| compound | space group | case | theory | density of states N(E) averaged over approximately EF ± 0.2 eV [states/eV per atom] |
|---|---|---|---|---|
| Zr2TaC2N | P3m1 | (11-20) surface, 4.8 Å film | PBEsol | 0.460 |